First-principles data

Q: What does r2SCAN give for ordered Al0.5In0.5O in #107 (-2% uniaxial strain along [110])?
A: The mean strain normal to the load axis is 0.330 %.

Q: What does r2SCAN give for ordered AlAs0.8Sb0.2 in #119 (+1% uniaxial strain along [001])?
A: The mean strain normal to the load axis is -0.314 %.